Simulation summary

| compound | space group | case | functional | remark | result |
|---|---|---|---|---|---|
| SnGe | P3m1 | neutral interstitial Sn, 36-atom supercell | DFT (r2SCAN) | doubtful: the cell, or its vacuum, may be too small for this result | D(E) averaged from about 0.4 eV below to about 0.4 eV above EF 0.239 states/eV per atom |
| Ba₂LaHfO₆ | C2/m | Nb dopant on a Hf site, 1/4 substitution | hybrid DFT (HSE06) | - | D(E) averaged from about 0.4 eV below to about 0.4 eV above EF 0.687 states/eV per atom |
| ScRhAu₂ | P4/mmm | Nb dopant on a Sc site, 1/8 substitution | DFT (LDA) | - | D(E) averaged from about 0.4 eV below to about 0.4 eV above EF 0.409 states/eV per atom |
| TiRh₄Zn₂Al | P4/mmm | neutral Ti vacancy, 32-atom supercell | hybrid DFT (HSE06) | - | D(E) averaged from about 0.4 eV below to about 0.4 eV above EF 0.291 states/eV per atom |
| AlB2-type titanium diboride | P6/mmm | Pb dopant on a Ti site, x_Pb = 25% | mBEEF | - | D(E) averaged from about 0.4 eV below to about 0.4 eV above EF 0.267 states/eV per atom |
| C40 niobium digermanide | - | - | OFR2 | - | D(E) averaged from about 0.4 eV below to about 0.4 eV above EF 0.351 states/eV per atom |
| B2 NiMn | - | - | DFT-PBEsol | - | D(E) averaged from about 0.4 eV below to about 0.4 eV above EF 0.803 states/eV per atom; spin polarization near the Fermi level -40.87 %; maximum site-projected spin moment 3.425 μB |
| Ca₃RhZn₃ | P1̄ | Sr dopant on a Ca site (8-fold site), 1/12 substitution | DFT (r2SCAN) | - | D(E) averaged from about 0.4 eV below to about 0.4 eV above EF 0.562 states/eV per atom |
| La₂PdAu₃Ge₄ | P4̄m2 | Ga dopant on a Ge site (site 2 of 3), 1/16 substitution | DFT-PBEsol | - | D(E) averaged from about 0.4 eV below to about 0.4 eV above EF 0.437 states/eV per atom |
| LaSc2Ga2 | I4/mmm | - | rMS-RPBEl | - | D(E) averaged from about 0.4 eV below to about 0.4 eV above EF 0.938 states/eV per atom |
| C15 TaV2 | Fd-3m | Nb substituting for V, 1 in 16 | DFT-PBEsol | - | D(E) averaged from about 0.4 eV below to about 0.4 eV above EF 1.204 states/eV per atom |
| Sc₄SbTe₄ | C2/m | - | r2SCAN+SOC | - | D(E) averaged from about 0.4 eV below to about 0.4 eV above EF 0.359 states/eV per atom |
| Y₆BiSe₅ | C2/m | Te dopant on a Se site (site 2 of 3), 1/15 substitution | BEEF-vdW | - | D(E) averaged from about 0.4 eV below to about 0.4 eV above EF 0.476 states/eV per atom |
| Ti₃Cr₂C₂N₃ | R3̄m | neutral Ti vacancy (next to 3 C and 3 N), 40-atom supercell | DFT (r2SCAN) | - | D(E) averaged from about 0.4 eV below to about 0.4 eV above EF 0.338 states/eV per atom; spin polarization near the Fermi level 42.94 %; M_tot per cell 20.02 μB; maximum site-projected spin moment 2.377 μB |
| Y10In3Te3 | P-62m | neutral Te-on-Y antisite (next to 3 In, 2 Te and 10 Y), 32-atom cell | hybrid DFT (HSE06) | - | D(E) averaged from about 0.4 eV below to about 0.4 eV above EF 0.638 states/eV per atom |
| monoclinic Nb₆C₅ | - | Bi dopant on a Nb site (site 2 of 2), 1/18 substitution | DFT (r2SCAN) | - | D(E) averaged from about 0.4 eV below to about 0.4 eV above EF 0.319 states/eV per atom |
| VNi | Pnma | Ti dopant on a vanadium site (10-fold site), 1/16 substitution | r2SCAN+SOC | - | D(E) averaged from about 0.4 eV below to about 0.4 eV above EF 0.944 states/eV per atom |
| La2Cu3Al | P63/mmc | neutral Cu vacancy, 36-atom cell | DFT (r2SCAN) | - | D(E) averaged from about 0.4 eV below to about 0.4 eV above EF 0.496 states/eV per atom |
| HfNb₃V₂N₆ | P3m1 | neutral N vacancy (site 1 of 6), 48-atom supercell | hybrid DFT (HSE06) | - | D(E) averaged from about 0.4 eV below to about 0.4 eV above EF 0.245 states/eV per atom |
| TaNb₆Ru₇ | C2/m | - | BEEF-vdW | - | D(E) averaged from about 0.4 eV below to about 0.4 eV above EF 0.586 states/eV per atom |
| silver(II) sulphate | P1̄ | P dopant on a S site, 1/6 substitution | DFT-PBEsol | - | D(E) averaged from about 0.4 eV below to about 0.4 eV above EF 0.300 states/eV per atom |
| TiNbMoAl | P4mm | Hg substituting for Al, 1 in 8 | HISS | - | D(E) averaged from about 0.4 eV below to about 0.4 eV above EF 0.383 states/eV per atom |
| wolfram | Pm3̄n | La substitutional (12-fold site), x_La = 3.12% | LAK | - | D(E) averaged from about 0.4 eV below to about 0.4 eV above EF 0.500 states/eV per atom |
| Nb8Mn | I4/mmm | neutral Nb vacancy (14-fold site), 27-atom cell | hybrid DFT (HSE06) | doubtful | D(E) averaged from about 0.4 eV below to about 0.4 eV above EF 0.888 states/eV per atom |
| TiWNiCu | P4mm | Zr dopant on a Ti site, x_Zr = 12.5% | SOGGA | doubtful: the average over energy may be far from the value at the Fermi level itself, and can even change the other way | D(E) averaged from about 0.4 eV below to about 0.4 eV above EF 0.908 states/eV per atom |
| Ir5Sn7 | I4mm | - | BEEF-vdW | - | D(E) averaged from about 0.4 eV below to about 0.4 eV above EF 0.390 states/eV per atom |
| Mn2Al5 | R-3m | neutral Mn vacancy, 28-atom cell | hybrid DFT (HSE06) | - | D(E) averaged from about 0.4 eV below to about 0.4 eV above EF 0.242 states/eV per atom |
| In2PSb | P-1 | neutral P vacancy (5-fold site), 36-atom cell | GAM | - | D(E) averaged from about 0.4 eV below to about 0.4 eV above EF 0.331 states/eV per atom |
| Ca₃Pt₂Rh₂Ge₄ | C2/m | - | hybrid DFT (HSE06) | - | D(E) averaged from about 0.4 eV below to about 0.4 eV above EF 0.308 states/eV per atom |
| AuCuIn2Sn4 | P3m1 | neutral Sn-on-Cu antisite, 32-atom cell | HSEsol | - | D(E) averaged from about 0.4 eV below to about 0.4 eV above EF 0.361 states/eV per atom |
| Zr₃TaWC₅ | Cm | neutral Zr vacancy (site 2 of 3), 30-atom supercell | DFT (r2SCAN) | - | D(E) averaged from about 0.4 eV below to about 0.4 eV above EF 0.302 states/eV per atom |
| ZnInSn | F4̄3m | Al dopant on a Zn site, 1/8 substitution | r2SCAN+SOC | - | D(E) averaged from about 0.4 eV below to about 0.4 eV above EF 0.428 states/eV per atom |